DFT results

Formula & Space group & Theory & Remark & Result \\
\hline
tantalum niobium vanadium carbide (Ta$_{2}$Nb$_{2}$VC$_{5}$) & R3m, #160 & MACE-MPA-0 (machine-learned potential) & - & elastic constant C44 223.4 GPa; Poisson's ratio (Hill average) 0.256; longitudinal speed of sound in a polycrystal 7.675 km/s; transverse speed of sound in a polycrystal 4.395 km/s; elastic Debye temperature 655.5 K \\
magnesium platinum phosphide (MgPt$_{5}$P) & P4/mmm, #123 & DFT-HSE06 & doubtful: it includes the strain energy of another functional's geometry & energy of formation -0.75 eV per atom \\